Formula  Space group  Case  Method  Surface energy [J/m²]
Nb2YRb2CsO8  No. 164  (01-12) surface plane  r²SCAN  0.47
Al2Hf6O  No. 225  (110) surface plane  r²SCAN  2.00
palmierite-type Nb2Ba3O8  -  (11-23) surface plane  r²SCAN  0.66